{"compound": "Ir₅Sb₃Te₅Se₂", "space_group": "Cm", "method": "r²SCAN+rVV10", "magnetization M [μB per atom]": 0.0}
{"compound": "Na2MoO4", "space_group": "Fd-3m", "method": "HSE06 hybrid DFT", "calculated band gap E_g [eV]": 6.0, "experiment": "optical gap = 4.57 eV (absorption edge from [F(R)hv]^2 plot, UV-Vis diffuse reflectance)"}
{"compound": "K₂Ag₄Se₃", "space_group": "C2/m", "method": "r2SCAN meta-GGA", "ΔH_f [eV/atom]": -0.6}
{"compound": "GaVO₃", "space_group": "R3̄", "method": "r²SCAN+rVV10", "magnetization M [μB per atom]": 0.0}
{"compound": "HgCrO4", "space_group": "Cmcm", "method": "HSE06 hybrid DFT", "calculated smallest direct gap [eV]": 2.73}
{"compound": "layered perovskite K₂MnF₄", "method": "r2SCAN meta-GGA", "volumetric mass density [g/cm³]": 3.03, "signed distance to the hull of all other phases (positive above) [meV atom⁻¹]": 0, "atomisation energy per atom [eV/atom]": 4.19, "experiment": "density = 3 g/cm³ (K2NiF4 type, pycnometry)"}
{"compound": "Gd₂S₃", "space_group": "P4₂/nmc", "method": "GGA-PBE", "magnetization M [μB per atom]": 0.0}
{"compound": "Ca2Cr2Si2C", "space_group": "I4/mmm", "method": "r2SCAN meta-GGA", "ΔH_f [eV/atom]": -0.3}